| formula | symmetry | case | functional | remark | surface energy γ [J/m2] |
|---|---|---|---|---|---|
| NbCu2 | P63/mmc | (10-10) surface, 8.4 Å film | PET-MAD-S 1.6 (machine-learned potential) | - | 2.23 |
| PbCO2Cl | C2/m | (110) surface, 12.4 Å film | GGA-PBEsol | - | 0.19 |
| BaScAgS₂Se(110) surface | Cmcm | 11.5 Å film | r2SCAN+rVV10 | - | 0.62 |
| LaYBC2 | I4mm | (100) surface, 11.2 Å film | BEEF-vdW | doubtful: it includes the strain energy of another functional's geometry | 1.37 |